Computed values

Formula	System	Theory	Sn–N distance (bond broken in the reaction) [Å]	Sn-N Mayer bond order (bond broken by the reaction)	H–N distance (bond broken in the reaction) [Å]	H-N Mayer bond order (bond broken by the reaction)	d(Sn–N) for the bond formed by the reaction [Å]	Sn-N Mayer bond order (bond formed by the reaction)
Sn(N(CH₃)₂)4·N₂H₄ reactant complex preceding gas-phase protolysis to Sn(N(CH₃)₂)3(NH₂NH) + HN(CH₃)₂	singlet	ωB97X-D3(BJ)	2.04	0.79	1.02	0.98	2.62	0.32